Computed values

HISS gives Re on Hf's site in monoclinic HfO2 [P21/c] (net spin 2 μB at charge -1 and 3 μB at charge -2) (remark: a lower electronic state was found; one charge is never the lowest (negative U); the spin is unsure; the host also self-traps holes; such values missed their lab check) a vertical emission energy for radiative hole capture at charge state -2 of 3.46 eV.